rhombohedral AuSiP (R3m) | rev-vdW-DF2 | ΔH_f: -0.2 eV/atom
rhombohedral Ca₂CuO₂Cl (R3̄m) | optB86b-vdW | ΔH_f: -2.4 eV/atom